Q: What does LDA give for a neutral vacant molybdenum site (VMo) (site 2 of 7) in orthorhombic ordered W$_{0.1875}$Mo$_{0.8125}$ [Amm2] (calculated in a cell of 32 atoms) (remark: doubtful)?
A: The density of states within about 0.4 eV of the Fermi level is 0.608 states/eV per atom.

Task: estimate the HSE06 result for a tungsten-for-niobium substitution (WNb) in rhombohedral FeCr$_{3}$Nb$_{2}$ [R$\bar{3}$m] (substitution level 1/8) (remark: doubtful: it includes the strain energy of another functional's geometry).
Answer: substitution energy 0.52 eV

Task: estimate the r²SCAN result for a (010)-oriented surface of orthorhombic Co$_{3}$Mo$_{2}$Si$_{4}$ [Imm2] (film thickness 5.8 Å).
Answer: surface energy 2.56 J/m2

Task: estimate the r²SCAN result for orthorhombic ordered Rb$_{0.5}$K$_{0.5}$PtO$_{2}$ [Amm2].
Answer: lattice constant a 6.070 Å, lattice constant b 4.642 Å, lattice constant c 11.78 Å, density 5.789 g/cm³, mean distance to the nearest neighbour 2.167 Å and shortest distance between two atoms 1.962 Å